We ran r2SCAN+rVV10 on the reaction BH3(g) → BH2* + H* (dissociative adsorption) at the two atoms of one dimer (bare Si and bare Si) on clean Si(001)-2×1 (2.36 nm² cell) and found that its length of the new B-Si bond in the product is 1.94 Å and its length of the new H-Si bond in the product is 1.50 Å.